DFT results

Q: What does r²SCAN give for a bismuth atom occupying a titanium lattice site (Bi_Ti) in cubic SrTiO₃ (Pm3̄m) (remark: this charge state isn't settled)?
A: The nearest-neighbor Bi-O distance (charge state +1) is 2.04 Å, the off-centre displacement of the Bi atom at charge +1 is 0.00 Å, the nearest-neighbor Bi-O distance (charge state -1) is 2.19 Å and the off-centre displacement of the Bi atom at charge -1 is 0.07 Å.

Task: estimate the PBEsol at r2SCAN's lattice result for O on P's site next to Sn on In's site in zinc-blende InP (F-43m) (charge 0, C3v symmetry).
Answer: average distance between the defect O and its 3 neighbouring In atoms in a supercell of 64 lattice sites sampled at a single k-point 2.191 Å